Calculated properties

We ran ωB97M-V//ωB97X-D3(BJ) on the gas-phase dissociative electron attachment e⁻ + TiCp(OMe) → Ti(OMe)⁻ + Cp (remark: not checked against measurements) and found that its thermochemical onset at 0 K is 3.80 eV.